First-principles data

Within r2SCAN ΔSCF on r2SCAN+rVV10 geometries, an O atom (bonded to Ru, and to 2 Rh of the surface; one of 2 alike) of intact adsorbed RuO4 on bare Rh(111) surface (coverage 1.01 × 10¹⁴ cm⁻²) (remark: its lab check passed, but had no case like this; partly dissociated, with a bond stretched by over 18%; at best metastable, as a reacted form is lower) is found to have a core-level O 1s binding energy (from the Fermi level, calibrated to one measured line) of 529.57 eV. A surface O atom (bonded to C and Si; 0.8 Å below the surface's top heavy atom; one of 4 alike) of OCH3-functionalized α-cristobalite SiO2(101) (4.9 groups/nm²) was studied in PBEsol ΔSCF on r2SCAN+rVV10 geometries (remark: its lab check passed, but had no case like this), where its core-level O 1s binding energy (from the vacuum level, calibrated to one measured line) equals 537.14 eV and its core-level O 1s binding-energy shift (relative to the substrate's own line) equals 0.27 eV. Within PBEsol ΔSCF on r2SCAN+rVV10 geometries, an O atom (in H2O2; bonded to H and O, and to Ru of the surface) of reacted O3 (split into H2O2 (with H2 from the slab, on Ru) and O (on Ru)) on Ru(0001) surface with a monolayer of hydrogen adsorbed at fcc hollow sites (coverage 0.99 × 10¹⁴ cm⁻²) (remark: other products may be lower) is found to have a core-level O 1s binding energy (from the Fermi level, calibrated to one measured line) of 532.92 eV. A surface O atom (bonded to H and 2 Zn, and to Si of the adsorbate; 1.7 Å below the adsorbate-free surface's top heavy atom) beside intact adsorbed SiCl4 on a-InGaZnO4 (6.9 OH/nm²) (coverage 0.86 × 10¹⁴ cm⁻²) was studied in HSE06 ΔSCF on r2SCAN+rVV10 geometries (remark: its lab check passed, but had no case like this; one small patch, and a learned potential made the glass; the surface is metastable, as it has a lower form; at best metastable, as a reacted form is lower), where its core-level O 1s binding energy (from the vacuum level of the adsorbate-free surface, calibrated to one measured line) equals 537.53 eV and its core-level O 1s binding-energy shift (relative to the substrate's own line) equals 3.00 eV. Within HSE06 ΔSCF on r2SCAN+rVV10 geometries, an O atom (bonded to C; one of 6 alike) of gaseous hexacarbonylchromium (Cr(CO)6) (molecule in vacuo) is found to have a core-level O 1s binding energy (from the vacuum level, calibrated to one measured line) of 539.91 eV and a core-level O 1s binding-energy shift (relative to O bonded to 2 H in gaseous H2O) of 0.01 eV. An O atom (bonded to 1 Ti at 1.73 Å and 1 Hf at 2.22 Å with an angle of 134°; 2.1 Å into the amorphous HfO2 from the electrode's outer plane) in a stack of metal-insulator-metal stack (amorphous HfO2, TiN(001) electrodes, O excess of 5.2 atoms/nm²) was studied in PBEsol ΔSCF on r2SCAN geometries (remark: atoms' shifts narrowly missed their lab check; one small model of the interface; the stack has a lower, rebuilt form; the oxide's binding energies are probably too high), where its core-level O 1s binding energy (from the Fermi level, calibrated to one measured line) equals 529.56 eV. An O atom (bonded to C and Hf, and to W of the surface; one of 3 alike) of intact adsorbed Hf(OMe)4 on bare W(110) surface (coverage 0.88 × 10¹⁴ cm⁻²) was studied in RPBE ΔSCF on r2SCAN+rVV10 geometries (remark: its lab check passed, but had no case like this), where its core-level O 1s binding energy (from the Fermi level, calibrated to one measured line) equals 531.70 eV. Within HSE06 ΔSCF on r2SCAN+rVV10 geometries, a surface O atom (bonded to 2 H and 3 Mg; donating an H bond to Cl, donating an H bond to O; 0.2 Å above the adsorbate-free surface's top heavy atom) beside intact adsorbed TiCl4 on hydroxylated MgO(111) substrate with 13.1 × 10¹⁴ bridging OH groups/cm² (coverage 1.09 × 10¹⁴ cm⁻²) (remark: its lab check passed, but had no case like this; a bond of the surface opens) is found to have a core-level O 1s binding energy (from the vacuum level of the adsorbate-free surface, calibrated to one measured line) of 536.22 eV and a core-level O 1s binding-energy shift (relative to the substrate's own line) of 4.13 eV. A surface O atom (bonded to H and Al, and to Mg of the adsorbate; 0.2 Å below the adsorbate-free surface's top heavy atom) beside intact adsorbed MgCp2 on a-Al2O3 (7.2 OH/nm²) (coverage 0.90 × 10¹⁴ cm⁻²) was studied in PBEsol ΔSCF on r2SCAN+rVV10 geometries (remark: its lab check passed, but had no case like this; one small patch, and a learned potential made the glass; the surface is metastable, as it has a lower form; partly dissociated, with a bond stretched by over 18%; a bond of the surface opens), where its core-level O 1s binding energy (from the vacuum level of the adsorbate-free surface, calibrated to one measured line) equals 536.77 eV and its core-level O 1s binding-energy shift (relative to the substrate's own line) equals 0.73 eV. Within PBEsol ΔSCF on r2SCAN+rVV10 geometries, an O atom (bonded to H and C, and to Hf of the surface; donating an H bond to O) of intact adsorbed MeOH on clean m-HfO2(-111) (coverage 0.76 × 10¹⁴ cm⁻²) (remark: its lab check passed, but had no case like this) is found to have a core-level O 1s binding energy (from the vacuum level of the adsorbate-free surface, calibrated to one measured line) of 537.94 eV and a core-level O 1s binding-energy shift (relative to the substrate's own line) of 2.29 eV. Within r2SCAN ΔSCF on r2SCAN+rVV10 geometries, an O atom (in OH; bonded to H, and to Si of the surface) of reacted EtCOOH (split into C3H5O (on Co and Si) and OH (on Si)) on CoSi2(111) (bare, Si-Co-Si termination) (coverage 0.91 × 10¹⁴ cm⁻²) (remark: its lab check passed, but had no case like this; other products may be lower) is found to have a core-level O 1s binding energy (from the Fermi level, calibrated to one measured line) of 531.20 eV. Within PBEsol ΔSCF on r2SCAN+rVV10 geometries, an O atom (bonded to C and Si, and to Cu of the surface) of intact adsorbed SiMe3(OMe) on bare Cu(111) surface (coverage 1.14 × 10¹⁴ cm⁻²) (remark: its lab check passed, but had no case like this) is found to have a core-level O 1s binding energy (from the Fermi level, calibrated to one measured line) of 532.23 eV. An O atom (bonded to C, and to Mo of the surface) of intact adsorbed CoCp(CO)2 on Mo(110) surface with a 1/2 ML (2×1) oxygen overlayer in threefold sites (coverage 0.89 × 10¹⁴ cm⁻²) was studied in r2SCAN ΔSCF on r2SCAN+rVV10 geometries (remark: its lab check passed, but had no case like this), where its core-level O 1s binding energy (from the Fermi level, calibrated to one measured line) equals 531.31 eV. An O atom (bonded to 2 Si of the surface) of reacted MeSO3H (split into CH4O2S (with no bond to the surface) and O (on Si)) on Si(100)-(2×1):H,OH with one of each on every dimer and all OH along the same edge of the row (coverage 0.85 × 10¹⁴ cm⁻²) was studied in HSE06 ΔSCF on r2SCAN+rVV10 geometries (remark: its lab check passed, but had no case like this; other products may be lower), where its core-level O 1s binding energy (from the vacuum level of the adsorbate-free surface, calibrated to one measured line) equals 535.64 eV. An O atom (bonded to H and C; donating an H bond to N) of intact adsorbed HCOOH on clean AlN(10-10) (coverage 1.08 × 10¹⁴ cm⁻²) was studied in PBEsol ΔSCF on r2SCAN+rVV10 geometries (remark: its lab check passed, but had no case like this; at best metastable, as a reacted form is lower), where its core-level O 1s binding energy (from the vacuum level of the adsorbate-free surface, calibrated to one measured line) equals 536.83 eV. Within r2SCAN ΔSCF, the mean line of the regular O atoms 3 to 5.5 Å from the metal in the monoclinic ZrO2(010) in a stack of (010)-oriented monoclinic ZrO2 between two (001)-oriented TiN electrodes with O added at an areal density of 5.5 nm⁻² (remark: one small model of the interface; the oxide's binding energies are probably too high) is found to have a core-level O 1s binding energy (from the Fermi level, calibrated to one measured line) of 530.52 eV.